r²SCAN run on tetragonal Ni3AlSn (P4/nmm, tetragonal) finished: E_f = -0.3 eV atom⁻¹
r²SCAN run on hexagonal Tb6CrSbTe (P-6, hexagonal) finished: E_f = -0.7 eV atom⁻¹
r²SCAN run on monoclinic Li2Mn2GaTe5 (Cc, monoclinic) finished: E_f = -0.6 eV atom⁻¹
PBEsol run on orthorhombic LuFeAl2 (Cmcm, orthorhombic) finished: E_f = -0.4 eV atom⁻¹
r2SCAN+U+rVV10 run on ZnFeOCl3 (Pmmn) finished: E_f = -1.4 eV atom⁻¹
r2SCAN+U run on monoclinic Ni3NbO6 (P2/c, monoclinic) finished: E_f = -1.8 eV atom⁻¹
r²SCAN run on orthorhombic Sr9La6Al6Tc4O35 (Immm, orthorhombic) finished: E_f = -3.1 eV atom⁻¹
r²SCAN run on monoclinic Sr3YFeN4 (P21/c, monoclinic) finished: E_f = -1.0 eV atom⁻¹
r2SCAN+rVV10 run on Ag2Be2SnS5 (P21/c) finished: E_f = -0.6 eV atom⁻¹
r2SCAN+rVV10 run on orthorhombic Mn6As2Te3 (Cmme, orthorhombic) finished: E_f = -0.5 eV atom⁻¹
r²SCAN run on orthorhombic MnFeB (Fddd, orthorhombic) finished: E_f = -0.2 eV atom⁻¹
r2SCAN+rVV10 run on monoclinic BiCuTiO4 (P21, monoclinic) finished: E_f = -1.9 eV atom⁻¹
r2SCAN+rVV10 run on B24As3P (R3m) finished: E_f = -0.2 eV atom⁻¹
r2SCAN+rVV10 run on rhombohedral CuCoCr2Te6 (R3m, rhombohedral) finished: E_f = -0.3 eV atom⁻¹
r²SCAN run on hexagonal ScZrVFe3 (P63mc, hexagonal) finished: E_f = -0.1 eV atom⁻¹
r2SCAN+U run on trigonal CuCoSc2O5 (P3m1, trigonal) finished: E_f = -2.5 eV atom⁻¹
r²SCAN run on Sr2TiVN4 (P4/nmm) finished: E_f = -1.4 eV atom⁻¹
r²SCAN run on rhombohedral Mg3(BO3)2 (magnesium orthoborate) (R-3c, rhombohedral) finished: E_f = -2.7 eV atom⁻¹
HSE06+D3 run on RhMo2Te4 (P-1) finished: E_f = -0.4 eV atom⁻¹
r2SCAN+rVV10 run on monoclinic Rb7K2Pt2C4I5 (P21/m, monoclinic) finished: E_f = -0.9 eV atom⁻¹
r²SCAN run on Sc4B (R-3m) finished: E_f = -0.2 eV atom⁻¹
r²SCAN run on MgSiP2 (P21/c) finished: E_f = -0.4 eV atom⁻¹
r²SCAN run on orthorhombic Hf3B (Pmc21, orthorhombic) finished: E_f = -0.4 eV atom⁻¹
r²SCAN run on SrCu2O3 (Cmmm) finished: E_f = -1.5 eV atom⁻¹
r²SCAN run on CrVO4-type aluminum phosphate finished: E_f = -2.8 eV atom⁻¹; vs measured: AlPO4 (α, berlinite): formation enthalpy -2.995 eV/atom (298.15 K)
r2SCAN+rVV10 run on Cu2AgP2 (P1) finished: E_f = 0.0 eV atom⁻¹
r²SCAN run on tetragonal Ni9Ge (P4/mmm, tetragonal) finished: E_f = -0.1 eV atom⁻¹
r²SCAN run on Ca2GaSnN3 (P21/m) finished: E_f = -0.7 eV atom⁻¹
r2SCAN+rVV10 run on monoclinic TaNbSb2 (C2/m, monoclinic) finished: E_f = -0.3 eV atom⁻¹
r2SCAN+U run on CaPbMn2O6 (Pmc21) finished: E_f = -2.0 eV atom⁻¹
r²SCAN run on orthorhombic MgNiAl5 (Pmmn, orthorhombic) finished: E_f = -0.2 eV atom⁻¹
r²SCAN run on tetragonal Mn8Ge (I4/mmm, tetragonal) finished: E_f = 0.0 eV atom⁻¹